Calculated properties

BiCuCa in P63mc, #186
functional: PBEsol+D3
calculated band gap Eg: 0.0 eV

ZnMgO2 in C2/m, #12, under biaxial strain of -1.5% in the (001) plane
functional: rigid-ion Morse (force field)
mean atomic volume: 9 A^3/atom

ZnY3N in P4/mmm, #123
functional: SevenNet-0 (machine-learned potential)
VRH shear modulus G: 21.40 GPa
Hill Young's modulus EH: 57.56 GPa
elastic stiffness constant C11: 85.04 GPa
elastic stiffness constant C12: 43.59 GPa
elastic stiffness constant C13: 50.08 GPa
elastic stiffness constant C33: 105.0 GPa

ZnHg2MgTe4 in P-4m2, #115, keeping the CdHg2ZnTe4 lattice
functional: DFT-PBEsol
bulk modulus: 41 GPa

Rh2V5Ta in P-4m2, #115
functional: DFT-PBEsol
calculated band gap Eg: 0.0 eV

IrBa3O6 in C2/m, #12
functional: DFT-r2SCAN
mean atomic volume: 17 A^3/atom

Cd5SSeTe3 in R3m, #160, under biaxial strain of +3% in the (0001) plane
functional: DFT-PBEsol
remark: doubtful: the gap is so narrow that the bands may be inverted
electron effective mass: 0.05 m₀

BiLi3O4 in I-43m, #217, keeping the Li3NbO4 lattice
functional: DFT-HSE06
calculated lowest direct bandgap: 3.309 eV
median of the energy distribution of optical transitions: 9.929 eV